tetragonal intermetallic Mn3Co4Pb [P4/mmm, No. 123]
functional: SOGGA
magnetic moment: 1.6 μ_B/atom

Ni2Co5Cu [Cmmm], on the lattice of Pt2Co5Cu
functional: r2SCAN meta-GGA
magnetic moment: 1.4 μ_B/atom

orthorhombic PdNO2F6 [Cmmm, No. 65]
functional: MN15-L
magnetic moment: 0.1 μ_B/atom

hexagonal cesium manganese bromide [P63/mmc, No. 194]
functional: AM05+U+SOC
remark: not the ground state
magnetic moment: 1.0 μ_B/atom

BaVO3 [Pm-3m], +3% uniaxial strain along [111]
functional: WC
remark: doubtful
magnetic moment: 0.0 μ_B/atom

trigonal intermetallic Co8NiAg [P3m1, No. 156]
functional: DFT-LDA
magnetic moment: 1.3 μ_B/atom

cubic intermetallic TiFeNiGa [F-43m, No. 216]
functional: WC
remark: not the ground state; doubtful
magnetic moment: 0.2 μ_B/atom

CoAu2NiIn [P3m1], on the lattice of CoAu2AgIn
functional: DFT (PBEsol)
magnetic moment: 0.3 μ_B/atom

monoclinic manganese iridium oxide Mn2IrO4 [P2/m, No. 10]
functional: DFT-LDA
magnetic moment: 1.3 μ_B/atom

trigonal cesium lithium vanadium iodide Cs2LiVI6 [P-3m1, No. 164]
functional: LAK
magnetic moment: 0.2 μ_B/atom

orthorhombic intermetallic FeCoNi6 [Cmcm, No. 63], under biaxial strain of -0.5% in the (010) plane
functional: DFT (PBEsol)
magnetic moment: 1.0 μ_B/atom

hexagonal intermetallic Mn6ZnSn [P-6m2, No. 187], same cell size and shape as Mn6ZnGe
functional: DFT (PBEsol)
magnetic moment: 0.7 μ_B/atom

trigonal barium iron platinum oxide BaFePtO6 [P-31c, No. 163], antiferromagnetic order between adjacent (0001) planes
functional: rSCAN
remark: doubtful
magnetic moment: 0.0 μ_B/atom

FeCo8 [I4/mmm]
functional: DFT (PBEsol)
magnetic moment: 1.7 μ_B/atom

LaMnNP [P4/nmm], +3% biaxial strain in the (001) plane, other dimensions held
functional: r2SCAN meta-GGA
magnetic moment: 0.5 μ_B/atom

hexagonal tungsten vanadium selenide W3VSe8 [P-6m2, No. 187]
functional: rev-vdW-DF2
magnetic moment: 0.1 μ_B/atom

rhombohedral LiMnC2O6 [R-3, No. 148]
functional: PBEsol+SOC
magnetic moment: 0.4 μ_B/atom

tetragonal ordered Fe3Ga0.5In0.5 [P4/mmm, No. 123], same cell size and shape as Fe6GaAl
functional: r2SCAN meta-GGA
magnetic moment: 1.8 μ_B/atom

trigonal intermetallic Zr2PdMn3Al2 [P3m1, No. 156], under biaxial strain of -1.6% in the (10-10) plane
functional: DFT (PBEsol)
magnetic moment: 0.9 μ_B/atom

MgCrRh2 [P4/mmm]
functional: r2SCAN meta-GGA
magnetic moment: 0.6 μ_B/atom

cubic CmPt2 [Fd-3m, No. 227], [111] axis strained uniaxially by +0.5%
functional: rVV10
magnetic moment: 2.3 μ_B/atom

tetragonal titanium tantalum oxide TiTaO4 [I-4m2, No. 119]
functional: LAK
magnetic moment: 0.1 μ_B/atom

rhombohedral copper germanate [R3c, No. 161]
functional: PBEsol+SOC
magnetic moment: 0.2 μ_B/atom

hexagonal intermetallic Y2TiPd6 [P6/mmm, No. 191]
functional: DFT (PBEsol)
remark: doubtful
magnetic moment: 0.1 μ_B/atom

VReSe2Te2 [P-6m2], on the lattice of MoReSe2Te2
functional: rev-vdW-DF2
magnetic moment: 0.1 μ_B/atom

rhombohedral hafnium titanium chromium nitride HfTi2Cr2N5 [R3m, No. 160], -3.6% biaxial strain in (10-10), no Poisson relaxation
functional: r2SCAN meta-GGA
magnetic moment: 0.4 μ_B/atom

cubic titanium [Pm-3n, No. 223]
functional: mTASK
magnetic moment: 1.1 μ_B/atom

orthorhombic cesium neptunium copper sulfide CsNpCuS3 [Cmcm, No. 63]
functional: HISS
magnetic moment: 0.5 μ_B/atom

trigonal copper iron aluminum oxide Cu2FeAlO4 [P-3m1, No. 164], under biaxial strain of +1% in the (10-10) plane
functional: r2SCAN meta-GGA
magnetic moment: 0.6 μ_B/atom

Ti2Mn2VNiAl2 [P-4m2]
functional: DFT (PBEsol)
remark: doubtful
magnetic moment: 0.0 μ_B/atom

orthorhombic intermetallic RuCo5Cu2 [Immm, No. 71], shear strain of +3% between the [001] and [100] directions
functional: DFT (PBEsol)
magnetic moment: 1.0 μ_B/atom

V8CrFe3 [C2/m]
functional: OFR2
magnetic moment: 0.1 μ_B/atom